When Fe_Hf in baddeleyite-type HfO₂ (charge -2, spin 2, about C1 symmetry, nucleus: O with 3 Hf at 2.08 to 2.19 Å and 1 Fe at 2.31 Å, 2.31 Å from the atom with the most spin) is calculated with DD-PBE0 on HSE06 geometries, the isotropic ¹⁷O hyperfine coupling a is -6.64 MHz, the axial ¹⁷O hyperfine coupling b (A∥ = a + 2b) is -1.71 MHz, the quadrupole coupling eQVzz/h of ¹⁷O is 0.46 MHz and the net spin on the atom (in its Voronoi cell) is 0.029 electrons.
When Nᵢ in α-quartz SiO₂ (charge -2, spin 1/2, about C1 symmetry, nucleus: O with 2 Si at 1.59 to 1.62 Å, 3.1 Å from the atom with the most spin) is calculated with HSE (remark: this charge is never the stable one), the isotropic ¹⁷O hyperfine coupling a is -3.09 MHz, the axial ¹⁷O hyperfine coupling b (A∥ = a + 2b) is -0.74 MHz, the quadrupole coupling eQVzz/h of ¹⁷O is -5.56 MHz, the field-gradient asymmetry η is 0.08, the net spin on the atom (in its Voronoi cell) is 0.005 electrons and the net p spin on the atom (in its PAW sphere) is 0.002 electrons.
We ran DD-PBE0 on HSE06 geometries on C_O in ZnO (charge 0, spin 1, about C1 symmetry, nucleus: O with 4 Zn at 1.98 to 2.01 Å, 3.15 Å from the atom with the most spin) and found that its isotropic ¹⁷O hyperfine coupling a is -12.4 MHz, its axial ¹⁷O hyperfine coupling b (A∥ = a + 2b) is -4.02 MHz and its net spin on the atom (in its Voronoi cell) is 0.048 electrons.
When Si on Al's site next to interstitial H in α-Al2O3 [R-3c] (charge -1, spin 1/2, about C3 symmetry, nucleus: O with 1 Si at 1.80 Å and 3 Al at 1.87 to 1.96 Å, 1.8 Å from the atom with the most spin, mean of 3 alike) is calculated with PBEsol on HSE06 geometries, the isotropic ¹⁷O hyperfine coupling a is -99.5 MHz, the axial ¹⁷O hyperfine coupling b (A∥ = a + 2b) is -9.86 MHz, the quadrupole coupling eQVzz/h of ¹⁷O is 2.48 MHz and the net spin on the atom (in its Voronoi cell) is 0.068 electrons.
When V_Si in zircon-type ZrSiO₄ (charge -3, spin 1/2, about Cs symmetry, nucleus: O with 2 Zr at 2.06 to 2.15 Å and 1 O at 2.23 Å, with the most spin) is calculated with r²SCAN on HSE06 geometries (remark: this charge is never the stable one; in a test radical the isotropic part was over 25% off the all-electron value), the isotropic ¹⁷O hyperfine coupling a is -114 MHz and the axial ¹⁷O hyperfine coupling b (A∥ = a + 2b) is -127 MHz.
We ran PBEsol on HSE06 geometries on the (N_O–V_Zn) defect complex in InGaZnO₄ [P2/m] (Ga and Zn ordered in rows, charge -2, spin 1/2, on the O site with 2 Ga and 2 Zn at a mean 2.03 Å, about Cs symmetry, nucleus: O with 1 Zn at 2.13 Å and 3 In at 2.14 Å, 2.9 Å from the atom with the most spin) and found that its isotropic ¹⁷O hyperfine coupling a is -5.44 MHz, its axial ¹⁷O hyperfine coupling b (A∥ = a + 2b) is -3.57 MHz, its quadrupole coupling eQVzz/h of ¹⁷O is 0.99 MHz and its net spin on the atom (in its Voronoi cell) is 0.020 electrons.
When Ge_Zr in monoclinic ZrO₂ [P2₁/c] (charge -1, spin 1/2, about C1 symmetry, nucleus: O with 1 Ge at 1.87 Å and 2 Zr at 2.11 to 2.12 Å, 1.87 Å from the atom with the most spin) is calculated with r²SCAN on HSE06 geometries (remark: this charge is never the stable one; in a test radical the isotropic part was over 25% off the all-electron value), the isotropic ¹⁷O hyperfine coupling a is -21.9 MHz and the axial ¹⁷O hyperfine coupling b (A∥ = a + 2b) is -9.83 MHz.
When the (V_O–V_Ti) defect complex in rutile TiO₂ [P4₂/mnm] (charge -1, spin 1/2, about C1 symmetry, nucleus: O with 3 Ti at 1.93 to 2.00 Å, 2.65 Å from the atom with the most spin) is calculated with DD-PBE0 on HSE06 geometries (remark: this charge is never the stable one), the isotropic ¹⁷O hyperfine coupling a is -4.55 MHz, the axial ¹⁷O hyperfine coupling b (A∥ = a + 2b) is -4.15 MHz, the quadrupole coupling eQVzz/h of ¹⁷O is 1.83 MHz and the net spin on the atom (in its Voronoi cell) is 0.022 electrons.